Calculated properties

Formula & Space group & Theory & Result \\
\hline
HoNiGa & Pnma & r²SCAN & plasma energy 3.52 eV; v$_{F}$,rms 3.85 ×10⁵ m/s; ρλ 16.2 ×10⁻¹⁶ Ω m²; lowest plasma frequency ω$_{p}$ 2.80 eV; ω$_{p}$,max 4.07 eV; resistivity × MFP along the best axis 12.5 ×10⁻¹⁶ Ω m² \\
C$_{2}$H$_{8}$N$_{4}$O$_{4}$S$_{2}$ & P$\bar{1}$ & r2SCAN+rVV10 & ΔH$_{f}$ -0.63 eV per atom \\
La$_{16}$Al$_{13}$ & P$\bar{6}$2m & r²SCAN & relative change in magnetic moment per unit volumetric strain, (dM/M)/(dV/V) 9.84; bulk modulus under hydrostatic loading 44.7 GPa \\
VFeP & Pnma & r²SCAN & plasma energy 0.72 eV; v$_{F}$,rms 1.06 ×10⁵ m/s; ρλ 109 ×10⁻¹⁶ Ω m²; lowest plasma frequency ω$_{p}$ 0.66 eV; ω$_{p}$,max 0.78 eV; resistivity × MFP along the best axis 94.9 ×10⁻¹⁶ Ω m² \\
CrNbTe$_{5}$ & P2$_{1}$/m & r2SCAN+rVV10 & atomic volume 27.6 Å3/atom \\
Hg$_{3}$VO$_{2}$F$_{6}$ & C2/m & r2SCAN+U+rVV10 shifted to the HSE06 gap & theoretical E$_{onset}$ − E$_{g}$ 0.51 eV; direct absorption onset at α = 10 μm⁻¹ 4.93 eV; direct contribution to the absorption coefficient at 589 nm 0.00 per μm; η$_{max}$ of an ideal 0.5 μm thick solar cell (direct transitions only) 3.1 % \\
RbTaTeO$_{6}$ & P$\bar{3}$1c & r²SCAN & principal component of the electric field gradient at the rubidium site -4.35 ×10²¹ V/m²; asymmetry parameter η of the Rb EFG tensor 0.00; Rb quadrupolar coupling magnitude 14.0 MHz; highest nuclear quadrupole resonance frequency of rubidium 7.02 MHz; principal component of the electric field gradient at the tantalum site 11.9 ×10²¹ V/m²; asymmetry parameter η of the Ta EFG tensor 0.00 \\
RbLaMgBr$_{6}$ & P$\bar{3}$1c & HSE & theoretical smallest direct band-gap energy E$_{g}$,dir 5.48 eV; theoretical energy gap including spin-orbit interaction 5.34 eV; theoretical E$_{g}$^dir (with SOC) 5.34 eV \\
Ba$_{5}$Pt$_{2}$Zn$_{5}$ & C2/m & r²SCAN & absorptive part of the interband relative permittivity at 0.5 eV 53; absorptive part of the interband relative permittivity at 0.75 eV 40; absorptive part of the interband relative permittivity at 1 eV 29; absorptive part of the interband relative permittivity at 1.25 eV 21; absorptive part of the interband relative permittivity at 1.5 eV 17; absorptive part of the interband relative permittivity at 2 eV 10 \\
FrK$_{4}$H$_{5}$ & C2/m & r2SCAN+rVV10 & electron band mass 0.59 mₑ \\
TaPt$_{6}$In & P4/mmm & r²SCAN & ε$_{1}$ at 633 nm 14; imaginary part of the dielectric function at 633 nm 36 \\
Y2Rh2Zn3 & C2/m & r²SCAN & elastic constant C$_{46}$ 0.1 GPa \\